Calculated properties

| crystal | symmetry | case | method | result |
|---|---|---|---|---|
| (100)-oriented cubic PdSe₂ surface | - | slab: large | RPBE | DFT-RPBE adsorption energy E_ads of H 0.46 eV; RPBE adsorption energy of CO -0.01 eV; RPBE adsorption energy difference ΔE_H − ΔE_CO 0.47 eV |
| K2Zn3O4 | C2/c | (20-1) surface | DFT (r2SCAN) | surface formation energy 0.67 J m⁻² |